Computed values

## Ba-Ru-Pt-Ga compound Ba₂RuPtGa₆ (space group #166)
r2SCAN results
remark: metallic, and in good metals electrons carry most of the heat
K/μ: 2.06
longitudinal elastic wave velocity (vl): 4.19 km s⁻¹
vt: 2.27 km s⁻¹
average acoustic velocity: 2.54 km s⁻¹
θ_Debye: 268 K
lower limit of lattice thermal conductivity: 0.61 W m⁻¹ K⁻¹

## indium selenide (In₂Se₃) (space group #164)
r2SCAN+rVV10 results
K/μ: 1.94
longitudinal elastic wave velocity (vl): 3.16 km s⁻¹
vt: 1.75 km s⁻¹
average acoustic velocity: 1.95 km s⁻¹
θ_Debye: 196 K
lower limit of lattice thermal conductivity: 0.42 W m⁻¹ K⁻¹

## barium iron oxide (Ba₃FeO₄) (space group #167)
r2SCAN+U results
K/μ: 2.20
longitudinal elastic wave velocity (vl): 4.58 km s⁻¹
vt: 2.43 km s⁻¹
average acoustic velocity: 2.72 km s⁻¹
θ_Debye: 304 K
lower limit of lattice thermal conductivity: 0.74 W m⁻¹ K⁻¹

## Sr₂PtGeN (space group #11)
r2SCAN results
remark: metallic, and in good metals electrons carry most of the heat
K/μ: 3.26
longitudinal elastic wave velocity (vl): 3.44 km s⁻¹
vt: 1.60 km s⁻¹
average acoustic velocity: 1.81 km s⁻¹
θ_Debye: 189 K
lower limit of lattice thermal conductivity: 0.46 W m⁻¹ K⁻¹

## IrVTe4 (space group Cm)
r2SCAN+rVV10 results
remark: metallic, and in good metals electrons carry most of the heat
K/μ: 2.00
longitudinal elastic wave velocity (vl): 2.91 km s⁻¹
vt: 1.60 km s⁻¹
average acoustic velocity: 1.78 km s⁻¹
θ_Debye: 181 K
lower limit of lattice thermal conductivity: 0.39 W m⁻¹ K⁻¹

## Sc-Pt-Ag compound Sc₃Pt₂Ag₃ (space group #189)
r2SCAN results
remark: metallic, and in good metals electrons carry most of the heat
K/μ: 2.84
longitudinal elastic wave velocity (vl): 4.07 km s⁻¹
vt: 1.99 km s⁻¹
average acoustic velocity: 2.24 km s⁻¹
θ_Debye: 250 K
lower limit of lattice thermal conductivity: 0.63 W m⁻¹ K⁻¹

## La-Ir-Zn compound La₂IrZn (space group #38)
r2SCAN results
remark: metallic, and in good metals electrons carry most of the heat
K/μ: 5.21
longitudinal elastic wave velocity (vl): 2.78 km s⁻¹
vt: 1.09 km s⁻¹
average acoustic velocity: 1.23 km s⁻¹
θ_Debye: 124 K
lower limit of lattice thermal conductivity: 0.32 W m⁻¹ K⁻¹

## Cr-Co compound Cr₃Co (space group #223)
r2SCAN results
remark: metallic, and in good metals electrons carry most of the heat
K/μ: 1.23
longitudinal elastic wave velocity (vl): 5.99 km s⁻¹
vt: 3.74 km s⁻¹
average acoustic velocity: 4.12 km s⁻¹
θ_Debye: 541 K
lower limit of lattice thermal conductivity: 1.5 W m⁻¹ K⁻¹

## Sc-Rh-Ir-Al compound ScRhIrAl (space group #216)
r2SCAN results
remark: metallic, and in good metals electrons carry most of the heat
K/μ: 1.85
longitudinal elastic wave velocity (vl): 5.73 km s⁻¹
vt: 3.21 km s⁻¹
average acoustic velocity: 3.58 km s⁻¹
θ_Debye: 433 K
lower limit of lattice thermal conductivity: 1.1 W m⁻¹ K⁻¹

## antiperovskite La₃SnN
r2SCAN+rVV10 results
remark: metallic, and in good metals electrons carry most of the heat
K/μ: 1.67
longitudinal elastic wave velocity (vl): 4.47 km s⁻¹
vt: 2.58 km s⁻¹
average acoustic velocity: 2.86 km s⁻¹
θ_Debye: 286 K
lower limit of lattice thermal conductivity: 0.60 W m⁻¹ K⁻¹

## Fe₃O₄F₂ (space group #12)
r2SCAN+U results
K/μ: 2.11
longitudinal elastic wave velocity (vl): 7.42 km s⁻¹
vt: 4.00 km s⁻¹
average acoustic velocity: 4.46 km s⁻¹
θ_Debye: 604 K
lower limit of lattice thermal conductivity: 1.8 W m⁻¹ K⁻¹

## CaY3Pd4 (space group P4/mmm)
r2SCAN results
remark: metallic, and in good metals electrons carry most of the heat
K/μ: 2.64
longitudinal elastic wave velocity (vl): 4.24 km s⁻¹
vt: 2.13 km s⁻¹
average acoustic velocity: 2.39 km s⁻¹
θ_Debye: 256 K
lower limit of lattice thermal conductivity: 0.61 W m⁻¹ K⁻¹

## ordered LaIn₀.₅Al₀.₅O₃ (space group #14)
r2SCAN results
K/μ: 2.11
longitudinal elastic wave velocity (vl): 6.42 km s⁻¹
vt: 3.46 km s⁻¹
average acoustic velocity: 3.86 km s⁻¹
θ_Debye: 495 K
lower limit of lattice thermal conductivity: 1.4 W m⁻¹ K⁻¹

## La-Mg-Ag compound LaMg₇Ag₅ (space group #44)
r2SCAN results
remark: metallic, and in good metals electrons carry most of the heat
K/μ: 2.61
longitudinal elastic wave velocity (vl): 4.16 km s⁻¹
vt: 2.09 km s⁻¹
average acoustic velocity: 2.35 km s⁻¹
θ_Debye: 254 K
lower limit of lattice thermal conductivity: 0.61 W m⁻¹ K⁻¹

## BiIn₂SbO₈ (space group #65)
r2SCAN results
K/μ: 2.30
longitudinal elastic wave velocity (vl): 6.05 km s⁻¹
vt: 3.17 km s⁻¹
average acoustic velocity: 3.55 km s⁻¹
θ_Debye: 451 K
lower limit of lattice thermal conductivity: 1.3 W m⁻¹ K⁻¹

## Pt-Zn-In compound Pt₂ZnIn₂ (space group #164)
r2SCAN results
remark: metallic, and in good metals electrons carry most of the heat
K/μ: 2.90
longitudinal elastic wave velocity (vl): 3.99 km s⁻¹
vt: 1.94 km s⁻¹
average acoustic velocity: 2.18 km s⁻¹
θ_Debye: 245 K
lower limit of lattice thermal conductivity: 0.62 W m⁻¹ K⁻¹